[BEEF-vdW] La₄CoBi₂ (#65): heat of formation = -0.60 eV atom⁻¹
[HSEsol] Au₃In₄Sn₂ (100) (#119), 7.0 Å thick layer: calculated bandgap = 0.00 eV